Computed values

Compound & Symmetry & Case & Functional & Remark & Result \\
\hline
amorphous Si2N2O slab with 1.7 NH2/nm², 3.4 OH/nm² and 3.4 NH/nm² on its surface & - & C atom (bonded to 3 H and C) of intact adsorbed MeCHO, surface coverage 0.85 nm⁻² & HSE06 ΔSCF on r²SCAN+rVV10 geometries & its lab check passed, but had no case like this; one small patch, and a learned potential made the glass; the surface is metastable, as it has a lower form; at best metastable, as a reacted form is lower & C 1s core ionization energy (relative to the vacuum level of the surface with no adsorbate, calibrated using one experimental peak) 290.22 eV \\
wurtzite GaN & - & Li-on-Ga substitution adjacent to a F interstitial, charge -2, spin 1/2, about Cs symmetry, nucleus: Ga with 4 N at 1.93 to 1.98 Å, 1.93 Å from the atom with the most spin, mean of 2 alike & PBEsol on HSE06 geometries & the isotropic part lacks core polarization & Fermi contact term for ⁶⁹Ga -67.3 MHz; Ga-69 dipolar hyperfine constant A_dip (A∥ = A_iso + 2A_dip) -1.21 MHz \\
gaseous CdI2 & - & name: cadmium diiodide & G0W0@ωB97X-D3(BJ)//ωB97X-D3(BJ) & not checked against measurements & ionization energy of occupied level 8, counted from the highest, degenerate levels grouped 21.7 eV \\
zinc blende GaAs & F-43m, No. 216 & Te-on-As substitution adjacent to a Ga vacancy, charge -1, spin 1/2, about Cs symmetry, nucleus: Ga with 4 As at 2.44 to 2.49 Å, 5.95 Å from the atom with the most spin, mean of 2 alike & r²SCAN on HSE06 geometries & sensitive to the k-mesh; the isotropic part lacks core polarization; in a test radical the isotropic part was over 25% off the all-electron value & Fermi contact term for ⁶⁹Ga 29.4 MHz; Ga-69 dipolar hyperfine constant A_dip (A∥ = A_iso + 2A_dip) 6.24 MHz \\
bare (10-10) surface of wurtzite ZnO & - & reaction ZrCp(NMe2)3 → Zr(C5H5)(NMe2)2* + NMe2* (dissociative adsorption), in-plane supercell area 1.34 nm² & r²SCAN+rVV10 & crowded by its periodic images; the saddle covers only a later part of the step & zero-point vibrational energy (ZPVE) correction to the barrier height, measured from the adsorbed state -0.05 eV; difference in zero-point energy between the transition state and the separated reactants 0.00 eV \\
the reaction Ni(iPr-amd)2(g) + Al(CH3)3(g) + 1/2 H2(g) → NiAl(s) + 2 CH3CH(CH3)NC(CH3)NC(CH3)CH3(g) + 3 CH4(g) & - & iPr-amd: N,N'-diisopropylacetamidinate & r²SCAN+rVV10//rev-vdW-DF2 & this method missed its lab check, putting depositions too far uphill & electronic energy of reaction -2.46 eV; Δ_rG at 200 °C, p_i = 1 bar for every gas -4.23 eV; Δ_rG at 300 °C, p_i = 1 bar for every gas -4.58 eV; Δ_rG at 400 °C, p_i = 1 bar for every gas -4.92 eV \\
transition state of the gas-phase reaction MoCp2 + Si(OH)(NH2)3 → MoH(OSi(NH2)3)Cp2 & - & singlet path; second reactant: a molecular model of a silanol on nitride; surface modeled: silicon nitride & ωB97X-D3(BJ) & - & breaking H–O bond length 1.26 Å; H–O Mayer BO (bond being broken) 0.36; length of the developing molybdenum–hydrogen bond 1.77 Å; Mayer bond index for the forming Mo-H bond 0.47; length of the developing molybdenum–oxygen bond 2.19 Å; Mayer bond index for the forming Mo-O bond 0.28 \\
Zn on B's site beside an adatom of H in free-standing monolayer h-BN & - & - & HSE06 & such sites, shapes and spins missed their lab check & total spin magnetisation (q = +1) 1 Bohr magnetons; nearest-neighbor distance of the Zn atom (to N) in the +1 charge state 1.85 Å; Bader partial charge on the Zn atom, cell charge +1 1.20 e; nearest-neighbor distance of the H atom (to N) in the +1 charge state 1.01 Å; Bader partial charge on the H atom, cell charge +1 0.41 e; total spin magnetisation (q = 0) 0.0 Bohr magnetons \\
bare Cu(111) & - & band of the antisymmetric C-H stretch of CH3 bonded to Si (6 modes per cell) at the reacting site after the step SiMe3(NMe2) → SiMe3* + NMe2*, 0.9 nm² cell & rev-vdW-DF2 & such values missed their lab check in r2SCAN+rVV10; the product may have lower forms & intensity-weighted ⟨ν̃_harm⟩ 2986 cm^-1 \\
zinc blende InP & F-43m, No. 216 & Y-on-In substitution, charge 0, atom: In with 4 P at 2.55 to 2.56 Å, 4.2 Å from the defect & HSE06 ΔSCF on r²SCAN geometries & such values missed their lab check, which had only other elements; one k-point can split like atoms by about 0.3 eV & In 3d XPS chemical shift relative to the defect-free host 0.01 eV \\
hydroxylated α-cristobalite SiO2(101) (single silanols, 4.9 OH/nm²) & - & band of the C-C stretch of CH bonded to two C and Hf (mixed with the bend of CH bonded to two C and Hf; C-C stretch of CH3 bonded to C; the highest in wavenumber of 3 such; 2 modes per cell) at the reacting site after the step O-H* + Hf(MeCp)2Me(OMe) → O-Hf(MeCp)2(OMe)* + CH4, 1.6 nm² per periodic cell & rev-vdW-DF2 & such values missed their lab check in r2SCAN+rVV10; the product may have lower forms & intensity-weighted ⟨ν̃_harm⟩ 1489 cm^-1 \\
commensurately strained Al0.25Ga0.75N on (0001) GaN & - & N atom (bonded to 4 Ga at 1.91 to 1.97 Å; 2.4 Å from the defect's centre; 0.9 Å into the Al0.25Ga0.75N from the interface at the Ga face (0001) of GaN) at interstitial H (charge -1; 2.3 Å into the Al0.25Ga0.75N from the interface at the Ga face (0001) of GaN) in a stack & HSE06 ΔSCF & atoms' shifts narrowly missed their lab check; one small model of the interface; the alloy is an ordered stand-in; includes this model's interface dipole & N 1s CLS vs. the mean BE in the defect-free GaN interior -0.73 eV \\